First-principles data

Cu4CdZnGe2O8(110) slab (Pbcm) by r2SCAN meta-GGA => surface energy per unit area 0.86 J/m2
Li2Te2O5 (lithium ditellurite) (Pbcn), (210)-oriented surface by r2SCAN meta-GGA => surface energy per unit area 0.25 J/m2